Calculated properties

Compound & Symmetry & Case & Method & Volume per atom [Å3/atom] \\
\hline
Gd$_2$MnCoPb$_2$ & P$\bar{4}$m2 & - & r2SCAN & 24.0 \\
Cd$_7$HgS$_8$ & Cm & +2% equibiaxial strain in (010) & PBEsol & 25.3 \\
Al$_3$AsSb$_2$ & I$\bar{4}$m2 & - & PBEsol+D3(BJ) & 26.6 \\
CuGeAlAs$_2$ & Pmmm & - & LDA & 19.1 \\
NiIn2S4 & Fd-3m & - & AM05 & 20.0 \\
half-Heusler MgCuBi & - & - & PET-OMAD-S (machine-learned potential) & 21.2 \\
Mo$_2$S$_3$Se & Pmm2 & +1.2% equibiaxial strain in (010) & PBE+D3(BJ) & 18.2 \\
In$_2$GaP$_3$ & I$\bar{4}$m2 & - & SCAN & 23.7 \\
Al$_5$SbAs$_4$ & R3m & - & PBEsol & 24.1 \\
WVN2 & Pmm2 & - & SevenNet-l3i5 (machine-learned potential) & 9.7 \\
ZrTi$_5$ & P$\bar{6}$m2 & pressure: 5 GPa & WC & 17.0 \\
barium hafnium sulfide & P4mm & - & PET-OMAD-S+D3(BJ) (machine-learned potential) & 23.5 \\